{"compound": "Mn3Co2Ni", "space_group": "Cmmm", "method": "DFT (PBE)", "calculated electronic band gap [eV]": 0.00}
{"compound": "sulvanite-type copper tantalum telluride", "method": "PBE0", "calculated electronic band gap [eV]": 2.54}
{"compound": "SiSe2", "space_group": "I-42d", "method": "HSE06@PBE", "calculated electronic band gap [eV]": 3.35, "measured": "SiSe2 (phase not stated): band gap = 2.4 eV"}
{"compound": "rhombohedral Rb₂TeCl₃Br₃", "space_group": "R3m, no. 160", "method": "HSE03", "calculated electronic band gap [eV]": 2.74}
{"compound": "hexagonal RuIr intermetallic", "space_group": "P6̄m2, no. 187", "system": "-3.6% biaxial strain in the (0001) plane", "method": "TPSS", "calculated electronic band gap [eV]": 0.00}
{"compound": "monoclinic lead cadmium sulfide PbCdS₂", "space_group": "Cm, no. 8", "system": "at 1 GPa", "method": "B3PW91", "remark": "doubtful: the run may have ended in a false, metastable or unconverged electronic or spin state", "calculated electronic band gap [eV]": 0.00}
{"compound": "tetragonal Si₅C", "space_group": "I4̄m2, no. 119", "method": "DFT (PBEsol)", "calculated electronic band gap [eV]": 0.00}
{"compound": "monoclinic Re₂N₃F₃", "space_group": "C2, no. 5", "method": "r2SCAN+rVV10", "calculated electronic band gap [eV]": 0.00}